1. rhombohedral GaOF (No. 160), at 6 GPa: PET-OMAD-S+D3(BJ) (machine-learned potential) (remark: without LO-TO splitting) highest optical phonon frequency at Γ 586 cm⁻¹
2. HfV2In4 (I4/mmm): HSE06 hybrid DFT (remark: doubtful: the cell is unstable against strain in DFT) elastic stiffness coefficient c11 147.2 GPa, elastic stiffness coefficient c12 156.8 GPa, elastic stiffness coefficient c13 52.82 GPa, elastic stiffness coefficient c33 219.3 GPa, elastic stiffness coefficient c44 41.11 GPa
3. tetragonal potassium barium bismuth antimonide (K2Ba2BiSb) (No. 115), -1.5% biaxial strain in the (100) plane: CHGNet 0.3.0+D3(BJ) (machine-learned potential) strain energy 0.813 meV/atom, average in-plane stress (σxx + σyy)/2 (tensile > 0) -0.221 GPa
4. tetragonal NaBaTeF (No. 129): r²SCAN+D3(BJ)-ATM (remark: without LO-TO splitting) highest optical phonon frequency at Γ 267 cm⁻¹
5. orthorhombic intermetallic TaIrAl (No. 74): r2SCAN meta-GGA DOS near EF (about ±0.2 eV) 0.792 states/eV per atom
6. tetragonal Ga3P2As (No. 119), -3% biaxial strain in the (001) plane: DFT (PBEsol) calculated direct band gap 1.401 eV
7. rhombohedral Mg4SnSe2Te3 (No. 160): r2SCAN meta-GGA CBM effective mass 0.24 mₑ
8. tetragonal Mg2ZnSe2Te (No. 119): HSEsol calculated direct band gap 2.473 eV
9. tetragonal intermetallic W2Al (No. 140): MS-PBEl mean atomic volume 15.2 A^3/atom
10. rhombohedral scandium indium aluminum nitride (Sc2In2AlN5) (No. 166): HSE06 hybrid DFT calculated direct band gap 3.019 eV
11. tetragonal intermetallic Ti2Sn (No. 139): PBEsol+DMFT largest paramagnetic-state d-shell local moment at long times 0.195 Bohr magnetons, largest unscreened (instantaneous) d-shell local moment 1.682 Bohr magnetons, effective mass enhancement 1.225
12. hexagonal ordered Ge0.5Si0.5C (No. 187): GFN1-xTB (tight binding) (remark: doubtful: it relaxed to a cell whose proportions differ from the given one's by over 8%) mean atomic volume 18.2 A^3/atom